zinc-blende CuCl (space group F-43m) by r²SCAN → strongest infrared line wavenumber 156 cm^-1, integrated intensity of the strongest infrared absorption band 136 km/mol, total IR intensity 136 km/mol, maximum polar-mode LO frequency ω$_{LO}$ 194 cm^-1 [measured: zone-centre LO phonon 210 cm⁻¹ (from spacing of broad-band emission structure, low temperature, luminescence phonon structure)]